Task: estimate the r²SCAN+U result for the (2$\bar{1}$$\bar{1}$6) surface of MgFe$_2$Ti$_2$Sn(PO$_4$)$_6$ [R3] (remark: perhaps lowered by a distortion).
Answer: surface formation energy 0.65 J/m²

Q: What does r²SCAN give for the (2 0 1) surface of Th$_2$MgGa$_2$ [P4/mbm]?
A: The surface formation energy is 1.27 J/m².